DFT results

compound & symmetry & method & result \\
\hline
orthorhombic La1 Pt4 Zn1 & #65 & r2SCAN & elastic tensor component C$_{11}$ 261 GPa; elastic tensor component C$_{12}$ 120 GPa; elastic tensor component C$_{13}$ 126 GPa; elastic tensor component C$_{22}$ 243 GPa; elastic tensor component C$_{23}$ 114 GPa; elastic tensor component C$_{33}$ 303 GPa \\
monoclinic Br8 Fe2 La1 & #8 & r2SCAN+U+rVV10 & E(VB) − E(VB−1) in the spin channel of the valence-band maximum 0.22 eV \\
orthorhombic Ga3 Sr2 Zn1 & #69 & r2SCAN & ε$_{2}$^inter(0.5 eV) 33; ε$_{2}$^inter(0.75 eV) 20; ε$_{2}$^inter(1 eV) 18; ε$_{2}$^inter(1.25 eV) 22; ε$_{2}$^inter(1.5 eV) 25; ε$_{2}$^inter(2 eV) 8.2 \\
orthorhombic Ba1 Cu4 S3 & #63 & r2SCAN & electron occupation of the 5p subshell per barium atom 6.0; VBM-referenced center of mass of the occupied Ba 5p partial DOS -13.63 eV; electron occupation of the 3d subshell per copper atom 9.8; VBM-referenced center of mass of the occupied Cu 3d partial DOS -2.73 eV; electron occupation of the 3p subshell per sulfur atom 5.1; VBM-referenced center of mass of the occupied S 3p partial DOS -4.17 eV \\
tetragonal Al2 Au1 Y3 & #123 & r2SCAN & ħω_p (intraband, unscreened) 3.54 eV; lowest principal unscreened plasma frequency 3.47 eV; lowest plasmon frequency 12.88 eV; plasmonic figure of merit −ε′/ε″ at 633 nm 0.00; solar energy absorption of an opaque layer 42 %; fraction of daylight transmitted by a 10-nm-thick film 20 % \\
tetragonal Ge1 La2 Ni4 Sn3 & #115 & r2SCAN & ρλ along the worst axis 21.6 ×10⁻¹⁶ Ω m² \\
triclinic NaClO$_{2}$·3H$_{2}$O & #2 & r2SCAN+rVV10 & modulus of elasticity in shear 8.5 GPa; Young's modulus E 22.2 GPa; Poisson coefficient 0.30; theoretical density 1.85 g cm⁻³; bulk modulus under hydrostatic loading 16.0 GPa; elastic anisotropy index Aᵁ 1.1 \\
monoclinic Sc2 Si4 Ti3 & #14 & r2SCAN & ε$_{2}$^inter(3 eV) 14; ε$_{2}$^inter(5 eV) 9.4 \\
rhombohedral ordered Hg$_{0.8}$Zn$_{0.2}$Te & #160 & r2SCAN+rVV10 & bulk modulus B$_{0}$ 44 GPa \\
Ba3TiSb3 & Cmce & r2SCAN+rVV10 & enthalpy of formation -1.1 eV/atom \\
orthorhombic La2 Ni1 Se1 & #63 & r2SCAN+rVV10 & C$_{abs}$/V of a small sphere in water (400–700 nm) 28 μm²/μm³; C$_{abs}$/V of a small sphere in water (700–1350 nm) 8.2 μm²/μm³ \\
hexagonal La1 Pd4 Zn6 & #187 & r2SCAN & optical dielectric constant (real part, 633 nm) -18; imaginary permittivity ε″ at 633 nm 9.7 \\
monoclinic Ga2 Sn5 Sr5 & #12 & r2SCAN & DOS at the Fermi level (SOC included) 0.40 per eV per atom \\
Y2Rh7P4 & Pmn21 & r2SCAN & computed E$_{gap}$ 0.0 eV \\
Ba2RhZn & P63/mmc & r2SCAN+rVV10 & elastic tensor component C$_{11}$ 47.9 GPa; elastic tensor component C$_{12}$ 30.1 GPa; elastic tensor component C$_{13}$ 7.8 GPa; elastic tensor component C$_{33}$ 25.7 GPa; elastic tensor component C$_{44}$ 1.4 GPa \\
monoclinic Br4 Li2 Sr1 & #12 & HSE06 & computed min. direct gap 5.79 eV; computed fundamental gap including spin–orbit effects 5.69 eV \\